DFT results

With r2SCAN+rVV10 with HSE06 band edges, we obtain for Pa-3 ZnSe2(100) on P21/c TaON(11-1) a VBO (ZnSe₂ relative to TaON) of 1.73 eV and a CBO (ZnSe₂ relative to TaON) of 0.310 eV.

With r2SCAN+rVV10 with HSE06 band edges, we obtain for a R3̄ ZnTiO₃(0001)/P3̄m1 ZrS₂(0001) junction a VBO (ZnTiO₃ relative to ZrS₂) of 0.406 eV and a CBO (ZnTiO₃ relative to ZrS₂) of 3.50 eV.

With r2SCAN+rVV10 with HSE06 band edges, we obtain for a P6₃/mmc BN(0001)/F4̄3m GaSb(111)A junction, coincidence cell 2 a VBO (BN relative to GaSb) of -2.87 eV and a CBO (BN relative to GaSb) of 2.04 eV.

With r2SCAN+rVV10 with HSE06 band edges, we obtain for a Cmce BaSiN₂(010)/P31c Si₃N₄(101̄0) junction a VBO (BaSiN₂ relative to Si₃N₄) of 1.19 eV and a CBO (BaSiN₂ relative to Si₃N₄) of -0.819 eV.